The reaction Si-H* + Ta(NMe2)5 → Si-NMe2* + TaH(NMe2)4 (ligand's swap with surface hydrogen) on dimerized silicon (100)-(2×1) with one Si–H bond per dimer atom (cell area 1.18 nm²) was studied in transition-state theory on HSE06-D3(BJ)//r2SCAN+rVV10 (remark: not checked against measurements), where its base-10 log of the elementary-step rate constant, in s⁻¹, from the adsorbed initial state at 100 °C equals -5.8, its base-10 log of the elementary-step rate constant, in s⁻¹, from the adsorbed initial state at 200 °C equals -2.1, its base-10 log of the elementary-step rate constant, in s⁻¹, from the adsorbed initial state at 300 °C equals 0.3 and its base-10 log of the elementary-step rate constant, in s⁻¹, from the adsorbed initial state at 400 °C equals 2.0.
The etch step (*Ge)GeBr3 → *GeBr + GeBr2(g) (GeBr2 leaving) on (111)-oriented germanium in which every top surface atom carries one H atom (cell area 1.25 nm²) was studied in transition-state theory on HSE06-D3(BJ)//r2SCAN+rVV10 with a ωB97M-V cluster correction (remark: r2SCAN+rVV10 missed its lab check on barriers), where its log10 of the barrier-crossing rate constant in s⁻¹ at 25 °C equals -6.7, its log10 of the barrier-crossing rate constant in s⁻¹ at 250 °C equals 1.7 and its log10 of the barrier-crossing rate constant in s⁻¹ at 600 °C equals 6.1.
The reaction OH* + NH3 → NH2* + H2O (surface group's replacement) on hydroxylated wz-ZnO(0001) with 5.6 bridging OH per nm² (1.08 nm² supercell) was studied in transition-state theory on r2SCAN+rVV10 (remark: not checked against measurements; the polar slab has an unscreened field; the product isn't quite the equation's; the products lie above the transition state), where its log10[k(100 °C)/s⁻¹], starting from the adsorbed state equals 7.7, its log10[k(200 °C)/s⁻¹], starting from the adsorbed state equals 8.6, its log10[k(300 °C)/s⁻¹], starting from the adsorbed state equals 9.2 and its log10[k(400 °C)/s⁻¹], starting from the adsorbed state equals 9.6.
The reaction Ga(C2H5)3(g) → Ga(C2H5)2* + C2H5* (dissociative adsorption; Ga(C2H5)2 goes to the P atom and C2H5 to the In atom) at two bonded surface atoms (bare In and bare P) on clean InP(111)A-2×2 (1.80 nm² cell) was studied in transition-state theory on rev-vdW-DF2//r2SCAN+rVV10 (remark: r2SCAN+rVV10 missed its lab check on barriers), where its log10[k(400 °C)/s⁻¹], starting from the adsorbed state equals 10.7, its log10[k(550 °C)/s⁻¹], starting from the adsorbed state equals 10.9 and its log10[k(700 °C)/s⁻¹], starting from the adsorbed state equals 11.1.
The reaction O-SiH2I* + H2O → O-SiH2(OH)* + HI (co-reactant's ligand exchange; following O-H* + SiH2I2 → O-SiH2I* + HI; the grafted Si is bonded to one O of the surface) on SiO$_{2}$(101) surface (α-cristobalite) bearing 4.9 OH/nm² as single silanols (1.63 nm² supercell) was studied in transition-state theory on RPBE//r2SCAN+rVV10 (remark: r2SCAN+rVV10 missed its lab check on barriers), where its log10[k(300 °C)/s⁻¹], starting from the adsorbed state equals 5.2 and its log10[k(400 °C)/s⁻¹], starting from the adsorbed state equals 6.1.
Within transition-state theory on RPBE//r2SCAN+rVV10, the reaction SiH2Cl* + H* → SiH2* + HCl(g) (elimination from an adsorbed fragment; the group's Cl leaves with the other site's H) at two bonded surface atoms (Si-SiH2Cl and C-H) on otherwise hydrogen-covered (11$\bar{2}$0) face of 4H-SiC (cell area 1.07 nm²) (remark: not checked against measurements; the reference surface relaxed to a lower form) is found to have a log10 of the barrier-crossing rate constant (k in s⁻¹) at 1100 °C of 0.6, a log10 of the barrier-crossing rate constant (k in s⁻¹) at 1350 °C of 2.6 and a log10 of the barrier-crossing rate constant (k in s⁻¹) at 1600 °C of 4.0.
Within transition-state theory on ωB97M-V//r2SCAN+rVV10, the reaction CH3* + H* → CH4(g) (recombinative desorption) at two bonded surface atoms (Ga-CH3 and As-H) on otherwise bare GaAs(110) surface under −3.0% biaxial strain (1.27 nm² supercell) (remark: r2SCAN+rVV10 missed its lab check on barriers; a higher saddle may lie on the way) is found to have a log10(k/s⁻¹) at 400 °C of 0.1, a log10(k/s⁻¹) at 550 °C of 2.5 and a log10(k/s⁻¹) at 700 °C of 4.1.
Within transition-state theory on HSE06-D3(BJ)//r2SCAN+rVV10 with a ωB97M-V cluster correction, the reaction N-Zr(NMe2)3* + N2H4 → N-Zr(NMe2)2(NHNH2)* + HNMe2 (co-reactant's ligand exchange; following N-H* + Zr(NMe2)4 → N-Zr(NMe2)3* + HNMe2; the grafted Zr is bonded to one NH and one NH2 of the surface) on β-Si$_{3}$N$_{4}$(0001) surface with 6.0 NH$_{2}$/nm² and 6.0 NH/nm² (cell area 1.50 nm²) (remark: r2SCAN+rVV10 missed its lab check on barriers) is found to have a base-10 log of the elementary-step rate constant, in s⁻¹, from the adsorbed initial state at 100 °C of -1.7, a base-10 log of the elementary-step rate constant, in s⁻¹, from the adsorbed initial state at 200 °C of 1.4, a base-10 log of the elementary-step rate constant, in s⁻¹, from the adsorbed initial state at 300 °C of 3.4 and a base-10 log of the elementary-step rate constant, in s⁻¹, from the adsorbed initial state at 400 °C of 4.8.
Within transition-state theory on HSE06-D3(BJ)//r2SCAN+rVV10 with a ωB97M-V cluster correction, the reaction SiH3* → SiH2* + H* (decomposition of an adsorbed fragment; the group's H moves to a surface C atom that is bonded to its site) at two bonded surface atoms (C-SiH3 and bare C) on otherwise H-covered diamond(110) (cell area 1.07 nm²) (remark: r2SCAN+rVV10 missed its lab check on barriers; the reference surface relaxed to a lower form) is found to have a log10 of the barrier-crossing rate constant (k in s⁻¹) at 700 °C of 7.5, a log10 of the barrier-crossing rate constant (k in s⁻¹) at 900 °C of 8.5 and a log10 of the barrier-crossing rate constant (k in s⁻¹) at 1100 °C of 9.1.